{"formula": "Zn6TeS2Se3", "sg": "C2", "xc": "mBJ", "calculated lowest direct band-gap energy E_dir [eV]": 2.773}
{"formula": "orthorhombic Co2PtNi", "sg": "Pmmm", "xc": "PET-OMat-S (machine-learned potential)", "lowest zone-center optical phonon frequency (negative if imaginary) [cm⁻¹]": 113.1}
{"formula": "Cr3O", "sg": "P-31c", "case": "+2.4% uniaxial strain along [0001]", "xc": "CHGNet 0.3.0 (machine-learned potential)", "cell volume per atom [Å³/atom]": 10.1}
{"formula": "Cs5LiSe3", "sg": "P-62m", "case": "at 2 GPa", "xc": "DFT (PBE)", "cell volume per atom [Å³/atom]": 39.5}
{"formula": "PbGe9", "sg": "Imm2", "case": "-4.5% uniaxial strain along [100]", "xc": "PBEsol+SOC", "N(E) within ~0.2 eV of EF [states/eV per atom]": 0.098}
{"formula": "WMoN2", "sg": "Pmm2", "xc": "DFT-LDA", "first-shell N bond distance (max.) [Å]": 2.194}
{"formula": "hexagonal ordered Hg0.5Cd0.5S", "sg": "P63mc", "case": "+1.5% shear strain between [0001] and [11-20]", "xc": "DFT (PBEsol)", "ΔE vs. the undeformed cell [meV atom⁻¹]": 0.238, "shearing stress [GPa]": 0.206}
{"formula": "trigonal ordered AlP0.5As0.5", "sg": "P3m1", "case": "+1.5% uniaxial strain along [11-20], other dimensions held", "xc": "DFT-LDA", "static dielectric constant κ": 11.1}
{"formula": "rhombohedral LiNbCl6", "sg": "R-3", "xc": "DFT (PBE)", "lowest zone-center optical phonon frequency (negative if imaginary) [cm⁻¹]": 68.40}
{"formula": "orthorhombic ordered Zr0.25Ti0.75O2", "sg": "C222", "case": "-2.4% uniaxial strain along [001]", "xc": "DFT (PBE)", "lattice parameter a [Å]": 5.503, "cell length b [Å]": 10.11, "c-axis length [Å]": 5.325, "crystallographic density Dx [g/cm3]": 4.067, "average nearest-neighbour interatomic distance [Å]": 1.948, "minimum first-shell distance around Ti [Å]": 1.921}
{"formula": "trigonal Ti3Se5Te", "sg": "P3m1", "xc": "PBE+D3(BJ)", "N(E) within ~0.2 eV of EF [states/eV per atom]": 0.370}
{"formula": "orthorhombic ordered Ge0.5Si0.5O2", "sg": "C2221", "case": "+0.5% biaxial strain in the (010) plane", "xc": "MACE-MPA-0 (machine-learned potential)", "cell volume per atom [Å³/atom]": 15.8}
{"formula": "hexagonal LiB", "sg": "P63/mmc", "xc": "DFT (PBEsol)", "lattice parameter a [Å]": 4.007, "c-axis length [Å]": 3.109, "crystallographic density Dx [g/cm3]": 1.363, "average nearest-neighbour interatomic distance [Å]": 1.934, "minimum first-shell distance around Li [Å]": 2.314, "first-shell Li bond distance (max.) [Å]": 2.314}
{"formula": "trigonal ordered MoSe1.5Te0.5", "sg": "P3m1", "xc": "PBE+D3(BJ)", "crystallographic density Dx [g/cm3]": 7.417, "average nearest-neighbour interatomic distance [Å]": 2.562, "lattice parameter a [Å]": 3.331, "c-axis length [Å]": 12.96, "mean distance between the molybdenum site and the 6 closest atoms [Å]": 2.577}
{"formula": "hexagonal AlBNAs", "sg": "P-6m2", "xc": "PBE+D3(BJ)", "remark": "doubtful", "C44 [GPa]": 10.78, "ν (Hill average)": 0.247}
{"formula": "Cr3Si-type Ti3Hg", "xc": "LAK", "remark": "doubtful: the average over energy may be far from the value at the Fermi level itself, and can even change the other way", "N(E) within ~0.2 eV of EF [states/eV per atom]": 0.765}